Computed values

Compound & Symmetry & System & Theory & Remark & Result \\
\hline
LaF3(0001) & - & ligand transfer F* + Sn(acac)2 → acac* + SnF(acac), which hands acac to a top La atom (originally bonded to 9 F), 1.33 nm² cell & ωB97M-V//r2SCAN+rVV10 & not checked against measurements; the ligand ends on another atom & overall reaction energy, separated reactants to separated products -0.28 eV; E$_{des}$ of the gaseous product 0.91 eV \\
clean (110) surface of RuAl & - & surface Ru atom (bonded to 6 Al and 4 Ru, and to C and Co of the adsorbate; 0.2 Å above the adsorbate-free surface's top heavy atom; one of 2 alike) beside reacted dicobalt hexacarbonyl tert-butylacetylene (split into C10H9Co2O4 (on Al and Ru), 2 × CO (on Ru) and H (on Ru)), coverage 1.00 per nm² & PBEsol ΔSCF on r2SCAN+rVV10 geometries & its lab check passed, but had no case like this; its calibration, in a metal, may not carry over; other products may be lower & Ru 3d5/2 binding energy (referenced to the Fermi level, calibrated to one measured line) 279.36 eV \\
the product complex of the gas-phase ligand exchange RhCl3 + Al(C2H5)3 → Rh(C2H5)Cl2 + Al(C2H5)2Cl & - & singlet & r2SCAN-D4//ωB97X-D3(BJ) & not checked against measurements; a ground state's spin is unsure & H − H(separated reactants) at 298 K -418.6 kJ/mol \\
(100) boundary between ferroelectric domains with polarizations 180° apart in tetragonal Pb$_{0.833}$Sr$_{0.167}$TiO$_3$ & - & one random arrangement of 180 sites & PBEsol on r2SCAN+rVV10 geometries & not checked against measurements & domain-wall energy 126 mJ/m²; mean ΔE$_{DW}$,mig (flat wall, single step) 61 mJ/m² \\
XeF$_2$ on clean Si(100)-p(2×2) with buckled dimers & - & coverage 0.85 per nm², reacted: split into Xe (unbound) and 2 × F (on Si), 2 Xe-F bonds opened & r2SCAN+rVV10 & this method missed its lab check & E$_{ads}$ for reactive adsorption from the gas phase (negative if exothermic) -8.51 eV \\
α-quartz SiO2 & P3221 & interstitial F next to interstitial H, charge 0 & r²SCAN & - & Bader effective charge of an individual Si atom at a distance of 0.6 Å from the defect center 3.24 e; Bader effective charge of an individual O atom at a distance of 1.3 Å from the defect center -1.61 e; Bader effective charge of an individual O atom at a distance of 1.7 Å from the defect center -1.61 e; Bader effective charge of an individual O atom at a distance of 1.8 Å from the defect center -1.50 e; Bader effective charge of an individual O atom at a distance of 1.9 Å from the defect center -1.61 e; Bader effective charge of an individual Si atom at a distance of 3.3 Å from the defect center 3.22 e \\
the reaction O2* → 2 O* on Ru(0001) precovered with 1.9 (Cp) per nm² & - & 1.59 nm² cell & harmonic transition-state theory on r2SCAN+rVV10//rev-vdW-DF2 & the same calculation in rev-vdW-DF2 missed its lab check on clean surfaces' barriers; any barrier to entering the layer is left out; the saddle is mainly another motion than the bond's breaking & log10 of the reactive sticking coefficient at 300 °C, neglecting site blocking by the layer 0.0 \\
gas-phase dissociative ionization e⁻ + CF2=CH → CF2 + CH⁺ + 2 e⁻ & - & parent molecule: 2,2-difluorovinyl radical & PBE0-D3(BJ)//ωB97X-D3(BJ) & not checked against measurements & thermochemical onset at 0 K 16.28 eV \\